Computed values

formula & symmetry & system & theory & calculated band gap [eV] \\
\hline
Ta$_{2}$MoCo$_{9}$ & P$\bar{3}$m1 & (0001) facet, film 12.4 angstroms in thickness & HSE06 & 0.00 \\
Zr3CoNi2Al3 & P-62m & (10-10) surface, 11.7 Å film & LDA & 0.00 \\
Y$_{8}$Ag$_{2}$Ga & C2/m & (100) facet, film 8.4 angstroms in thickness & r²SCAN & 0.00 \\
Hf$_{2}$TaMoSi$_{2}$ & Pmn2$_{1}$ & (100) facet, film 5.3 angstroms in thickness & EV93 & 0.00 \\